First-principles data

With HSE06, we obtain for a Ca dopant on a Ga site neighboring an In dopant on a Ga site (Ca(Ga)–In(Ga)) in monoclinic gallium oxide (charge +1, spin 1, on the Ga site with 6 O at a mean 2.00 Å and the Ga site with 6 O at a mean 2.00 Å, about C1 symmetry, nucleus: Ga with 6 O at 1.93 to 2.07 Å, 5.26 Å from the atom with the most spin) (remark: the isotropic part lacks core polarization) an A_iso(⁶⁹Ga) of -22.4 MHz and a dipolar hyperfine coupling T(⁶⁹Ga) (A∥ = A_iso + 2T) of -0.31 MHz. With HSE06, we obtain for a Cd dopant on an In site (Cd(In)) in ordered In0.5Al0.5P (P-4m2) (remark: not checked against measurements) a most positive stable charge of 0.00 e and a lowest stable charge state of -1 e. With r2SCAN, we obtain for an O atom (bonded to 2 In and 2 Zn; 3.49 Å from the defect) at an O vacancy holding one H (charge -1; as H on metal; the missing O was bonded to 1 In and 3 Zn; nearest metals In at 1.6 Å, Zn at 2.0 Å, Zn at 2.0 Å, Zn at 2.2 Å and Zn at 3.1 Å) in amorphous multicomponent oxide with In, Ga and Zn cations in a mole ratio of 2:1:3 (remark: such values missed their lab check; a learned potential made the glass; it may ionize in a larger cell; metals trap two of the electrons, and in HSE06 such forms are almost never as stable as charge +1) a nuclear quadrupole coupling constant C_Q of ¹⁷O of 4.18 MHz and a quadrupolar asymmetry parameter η_Q of 0.53. Calculations on the reaction NiCp(NO)* → Ni(cyclo[CCHCHCHCH])(NO)* + H* on Ni/Si-terminated NiSi(111) precovered with 2.6 Si per nm² (1.16 nm² cell) with r2SCAN+rVV10//rev-vdW-DF2 (remark: the same calculation in rev-vdW-DF2 missed its lab check on clean surfaces' barriers; it binds differently on the clean surface) yield a ΔΔE_TS (covered − clean, each vs. gas phase) of 0.68 eV. Calculations on a free-standing 1.13 nm thick (112) film of NbAs (I41md) (10 atomic layers, unlike faces with the top one Nb-terminated, with 3.2 O atoms/nm² adsorbed in an ordered layer on the top face, 300 K, current along [11-1]) with PBEsol + non-self-consistent spin-orbit coupling on rescaled r2SCAN geometries (remark: not checked against measurements; functionals differ widely on its moments) yield a ballistic electrical conductance per unit width with a rigid -0.2 eV shift of the Fermi level of 1.22 G₀/nm, a ballistic electrical conductance per unit width with a rigid -0.1 eV shift of the Fermi level of 2.25 G₀/nm, a ballistic electrical conductance per unit width with a rigid +0.1 eV shift of the Fermi level of 2.10 G₀/nm and a ballistic electrical conductance per unit width with a rigid +0.2 eV shift of the Fermi level of 2.69 G₀/nm. Calculations on the formation of 2 H* from H2* on Mo(110) carrying 2.3 EtCp groups/nm² (1.75 nm² of surface per periodic cell) with rev-vdW-DF2 (remark: not checked against measurements; an adsorbed state may be short-lived; it may split as it lands) yield a reaction energy E_rxn, non-interacting separate adsorbates of -1.25 eV. With optB88-vdW//rev-vdW-DF2, we obtain for H2O2 on EtCp-precovered Ir(111) (1.9 EtCp/nm²) (1.61 nm² of surface per periodic cell) (remark: the same calculation in rev-vdW-DF2 missed its lab check on clean surfaces) an adsorbate binding energy (negative = attractive) of -0.76 eV. With optB86b-vdW on r2SCAN geometries, we obtain for a Ge dopant on an Al site (Ge(Al)) in niobium trialuminide (I4/mmm) (most favorable crystallographically distinct site, rich conditions limited only by the pure elements or spontaneous vacancies, no other intermetallics or compounds included) (remark: not checked against measurements) a solution energy of Ge under Nb-rich conditions, relative to bulk Ge of -0.17 eV and a solution energy of Ge under Al-rich conditions, relative to bulk Ge of 0.39 eV. With r2SCAN ΔSCF, we obtain for an O atom (neighbours Zn at 1.98 Å (which has 4 O), Zn at 1.98 Å (4 O), In at 2.18 Å (6 O), In at 2.18 Å (6 O)) in amorphous indium zinc oxide with an atomic In:Zn ratio of 1:5 (melt-quench model no. 3, without defects) (remark: not checked against measurements; a learned potential made the glass) a ΔE_B(O 1s) with respect to the pristine-film O average of 0.01 eV. With r2SCAN+rVV10//rev-vdW-DF2, we obtain for atomic Al adsorbed on Al/Rh-terminated RhAl(110) precovered with 5.9 Cl per nm² (1.01 nm² cell) (remark: the same calculation in rev-vdW-DF2 missed its lab check on clean surfaces; an adsorbed state may be short-lived) a formation energy relative to Al(s) of 0.12 eV and a ΔΔE_ads vs. clean surface (positive = weaker binding) of 0.68 eV. With HSE06 on r2SCAN+rVV10 geometries, we obtain for layered hexagonal (held flat) AlN with P on 4.17% of the anion sites (unstrained Al48P2N46 supercell) (remark: not checked against measurements) a ΔE_VBM with respect to the wurtzite phase (aligned at anion sites) of 0.57 eV and a conduction-band offset relative to the wurtzite phase, aligned at the anions of -0.04 eV. Calculations on a Ga dopant on an In site neighboring a Zn dopant on an In site (Ga(In)–Zn(In)) in bixbyite indium oxide (Ia-3) (charge -1, on the In site with 6 O at 2.18 Å and the In site with 6 O at 2.13 to 2.23 Å, atom: Ga with 6 O at 1.99 to 2.10 Å, part of the defect) with r2SCAN ΔSCF (remark: such values missed their lab check, which had only other elements) yield a Ga 2p core-level binding energy shift relative to substitutional Ga on the In site in charge state 0 of -0.49 eV, an initial-state term of ΔE_B(Ga 2p) (reference: Ga on the In site, defect charge 0) of -0.48 eV and a final-state relaxation contribution to the Ga 2p BE shift (reference: Ga on the In sublattice at charge 0) of -0.01 eV. Calculations on an In atom (bonded to 5 O; to 4 O without the defect; 2.72 Å from the defect) at interstitial H (charge -1; as a hydroxyl; nearest metals Ga at 2.6 Å, In at 2.7 Å, In at 2.9 Å, In at 2.9 Å and Ga at 2.9 Å) in amorphous indium gallium oxide with an atomic In:Ga ratio of 1:1 with r2SCAN (remark: such values missed their lab check, which had only other elements; a learned potential made the glass; metals trap two of the electrons, and in HSE06 such forms are almost never as stable as charge +1) yield a ¹¹⁵In NQCC (C_Q) of 315 MHz and a quadrupolar asymmetry parameter η_Q of 0.79. Calculations on an O vacancy with added NH near the interface of amorphous HfO2 on amorphous SiO2 (0.3 Å into the amorphous HfO2 from interface 1) with HSE06 (remark: one site in one model; a lower structure may be missing; not checked against measurements) yield a defect passivation energy versus isolated N2 and H2 molecules, negative if exothermic, E_F at mid-gap of amorphous HfO2 of -1.78 eV and a passivation energy by reaction with NH3 and release of H2, negative if exothermic, Fermi level at midgap of amorphous HfO2 of -0.67 eV. Calculations on an O atom (bonded to 3 Ga; 3.18 Å from the defect) at an O vacancy holding one H (charge -1; as H on metal; the missing O was bonded to 2 In and 1 Ga; nearest metals In at 1.9 Å, In at 1.9 Å, Ga at 1.9 Å, In at 3.3 Å and Ga at 3.5 Å) in amorphous In-Ga oxide (In:Ga = 1:2) with r2SCAN (remark: such values missed their lab check; a learned potential made the glass; metals trap two of the electrons, and in HSE06 such forms are almost never as stable as charge +1) yield a nuclear quadrupole coupling constant C_Q of ¹⁷O of 4.28 MHz and a quadrupolar asymmetry parameter η_Q of 0.28. With harmonic transition-state theory on optB88-vdW//rev-vdW-DF2, we obtain for the reaction CH3CNCH2* → CH3CNCH* + H* on Co/Si-terminated CoSi2(110) (remark: the same calculation in rev-vdW-DF2 missed its lab check on barriers) a log10 of the forward rate coefficient in s⁻¹ at 200 °C of 3.9, a log10 of the forward rate coefficient in s⁻¹ at 300 °C of 5.5, a log10 of the forward rate coefficient in s⁻¹ at 400 °C of 6.6 and a log10 of the reverse rate coefficient in s⁻¹ per surface site at 300 °C, for unit coverages of the reacting species of 8.6.